Calculated properties

compound; symmetry; system; measured; functional; remark; result
hexagonal YCo₃B₂; P6/mmm; under an applied pressure of 5 GPa; -; HSEsol; without LO-TO splitting; highest phonon wavenumber at q = 0 (without LO–TO splitting) 638 cm⁻¹
orthorhombic Mo₃Cu; Cmmm; -; -; LDA; -; "DOS near E_F (about ±0.2 eV) 0.582 states/eV per atom; mean Fermi speed 6.314 10⁵ m/s"
tetragonal Fe₆AlGaSi₄; I4/mmm; [001] axis strained uniaxially by +3%; -; HSE06; -; volume per atom 10.6 A^3/atom
monoclinic Zn₂Hg₂Se₂STe; Pm; -; -; r2SCAN; -; "maximum zone-centre vibrational frequency of the computational cell 251.9 cm⁻¹; Hg₄Se₂STe–Zn₄Se₂STe mixing energy (Pm endmembers as reference) 8.475 meV per atom"
hexagonal Ru₂Si; P6̄2m; -; Ru2Si (Pnma): density 9.749 g/cm³ (X-ray); r2SCAN; -; "volumetric mass density 9.525 g/cm^3; mean nearest-neighbor separation 2.359 Å; cell length a 6.047 Å; c-axis length 3.802 Å; mean first-shell distance at the Ru site 2.695 Å"
cubic La₃AlO; Pm3̄m; -; -; PBEsol; without LO-TO splitting; highest phonon wavenumber at q = 0 (without LO–TO splitting) 374 cm⁻¹
tetragonal Li₃AgBr₄; I4̄2m; -; -; r2SCAN; -; theoretical electronic band gap 3.86 eV
orthorhombic MgSiSb₂; Pna2₁; -; -; r2SCANh; -; theoretical electronic band gap 1.43 eV
trigonal Fe₂Co₃Ge; P3̄m1; -; -; rev-vdW-DF2; -; "DOS near E_F (about ±0.2 eV) 0.977 states/eV per atom; spin polarization ratio near the Fermi energy -63.40 %; maximum site-projected spin moment 2.761 μB"
rhombohedral Sn₄SSeTe₂; R3m; (112̄0) biaxial strain, ε = +3.6%; -; PET-OMat-S (machine-learned potential); doubtful: the cells may differ in a second way, such as a distortion that only some of them made, so their differences needn't come from the stated change; lowest Γ-point phonon frequency excluding acoustic modes (imaginary reported as negative) 26.75 cm⁻¹
trigonal AuPbAs; P3m1; at the lattice parameters of AuSbAs; -; LDA; -; DOS near E_F (about ±0.2 eV) 0.451 states/eV per atom
monoclinic Hg₂Ge₂P₃As; C2; -; -; r2SCAN; -; "Voigt–Reuss–Hill shear modulus 37.75 GPa; Young's modulus E in the Hill approximation 96.05 GPa; Poisson's ratio (Voigt–Reuss–Hill average) 0.272; aggregate compressional wave velocity V_P 4.334 km/s; S-wave velocity of the polycrystalline material 2.424 km/s; Debye characteristic temperature from elastic data 282.2 K"
rhombohedral HfSeH₂; R3m; -2.25% (0001) biaxial strain, out-of-plane dimension fixed; -; r2SCAN; -; "strain energy per atom 12.51 meV per atom; avg. in-plane stress (+ = tension) -7.832 GPa"
tetragonal CdCN₂ (cadmium cyanamide); I4̄2d; +1.5% (100) biaxial strain, out-of-plane dimension fixed; -; HSE06; -; lowest Γ-point phonon frequency excluding acoustic modes (imaginary reported as negative) 38.66 cm⁻¹
trigonal Ca₂SF₂; P3̄m1; under +4.5% shear between [0001] and [11̄00]; -; LDA; -; theoretical electronic band gap 3.36 eV
tetragonal Zr₂TiNi; P4mm; -; -; MACE-MPA-0 (machine-learned potential); -; lowest Γ-point phonon frequency excluding acoustic modes (imaginary reported as negative) 92.63 cm⁻¹
rhombohedral Cs₃Li₃Bi₂; R3̄m; -; -; MACE-MPA-0 (machine-learned potential); -; lowest Γ-point phonon frequency excluding acoustic modes (imaginary reported as negative) 29.20 cm⁻¹
monoclinic Nb₄S₅Se₃; Cm; -; -; LDA; doubtful: it includes the strain energy of another functional's geometry; E_form -1.22 eV atom⁻¹
monoclinic Rb₂HfBr₄I₂; C2/m; -; -; r2SCAN; -; "cell length a 13.74 Å; b lattice parameter 7.717 Å; c-axis length 7.822 Å; volumetric mass density 4.461 g/cm^3; mean nearest-neighbor separation 2.896 Å; conventional-cell β 124.1 °"
orthorhombic Ga₅AlN₆; Cmmm; -; -; r2SCAN; -; "lowest Γ-point phonon frequency excluding acoustic modes (imaginary reported as negative) 160.3 cm⁻¹; ε_∞ (isotropic average) 6.801; direction-averaged n(0) 2.608"
rhombohedral ScGa₂Al₂N₅; R3m; (0001) biaxial strain, ε = +0.5%; -; HSE06; -; volume per atom 11.6 A^3/atom
triclinic SnSiSe₄; P1̄; -; -; r2SCAN+D3(BJ); -; theoretical electronic band gap 0.31 eV
trigonal TlCdInCl₆; P312; -; -; PET-MAD-S 1.6 (machine-learned potential); -; "elastic stiffness coefficient c44 6.85 GPa; Poisson's ratio (Voigt–Reuss–Hill average) 0.344; aggregate compressional wave velocity V_P 2.659 km/s; S-wave velocity of the polycrystalline material 1.298 km/s; Debye characteristic temperature from elastic data 138.4 K"
tetragonal Ti₅Re₃; P4/mmm; -; -; HSE06; doubtful: it includes the strain energy of another functional's geometry; E_form -0.37 eV atom⁻¹